According to DFT-HSE06, a (100)-oriented Au3InSbBi surface (P21/m, No. 11) (14.8 Å thick layer) has a WF of 4.17 eV.
According to DFT (LDA), a (11-20)-oriented HgGaSbTe surface (R3m, No. 160) (11.1 Å thick layer) has a calculated band gap of 0.52 eV.
According to DD-r2SCANH, Cs3ReO4 (Imm2, No. 44) has a calculated width of the largest electronic gap close to EF of 4.416 eV and a calculated ε(lowest unoccupied) − ε(highest occupied) of 4.416 eV.
According to r2SCAN+rVV10+SOC, a (11-20)-oriented SrLaIr2Ga2 surface (P-3m1, No. 164) (8.6 Å thick layer) has a WF of 3.11 eV.
According to DFT (LDA), Sb substituting for Si (site 5 of 5) in GeSi11 (P31m) (1 in 66) (remark: doubtful: it includes the strain energy of another functional's geometry) has a substitution energy of 0.82 eV.
At the DFT-PBEsol level, HfPdSb (Pnma) shows a DOS within ~0.4 eV of EF of 0.425 states/eV per atom.
At the DFT-r2SCAN level, a (11-20)-oriented BaAuO2 surface (P63/mmc, No. 194) (10.5 Å thick layer) shows a WF of 4.54 eV.
According to DFT-HSE06, the (010) surface of InAl4As3Sb2 (Cm) (8.4 Å film) has an E_vac − E_CBM of 3.94 eV.